First-principles data

Task: estimate the SevenNet-0 (machine-learned potential) result for Cd2ZnHg5S2Te6 in Cm.
Answer: bulk modulus B0 34 GPa

Task: estimate the PET-OMAD-S (machine-learned potential) result for Zn4Rh5Mg in P4/mmm.
Answer: bulk modulus B0 170 GPa

Q: What does PET-OMAD-S (machine-learned potential) give for Zr2ZnC in Cmcm?
A: The bulk modulus B0 is 125 GPa.

Q: What does PET-MAD-S 1.6 (machine-learned potential) give for Cs2AgBiI5Br in I4mm?
A: The bulk modulus B0 is 20 GPa.

Q: What does SevenNet-0+D3(BJ) (machine-learned potential) give for Zn3Sb2O6 in P21/c?
A: The bulk modulus B0 is 26 GPa.

Task: estimate the r2SCAN result for Y4GaAu3 in Cm.
Answer: bulk modulus B0 82 GPa

Task: estimate the HSE06 result for InTiHf3 in Cmcm.
Answer: bulk modulus B0 108 GPa

Q: What does MACE-MPA-0 (machine-learned potential) give for Rb2SrZn2SeS3 in Cm?
A: The bulk modulus B0 is 25 GPa.

Q: What does MEAM (force field) give for Fe4Mn3 in C2/m?
A: The bulk modulus B0 is 148 GPa.

Q: What does PET-OMat-S+D3(BJ) (machine-learned potential) give for In5P2As3 in I-4m2?
A: The bulk modulus B0 is 57 GPa.

Q: What does MACE-MPA-0 (machine-learned potential) give for Ni4Hf8AsP3 in Cm?
A: The bulk modulus B0 is 153 GPa.

Task: estimate the SevenNet-l3i5 (machine-learned potential) result for NiAgCu12Ge2 in Imm2.
Answer: bulk modulus B0 145 GPa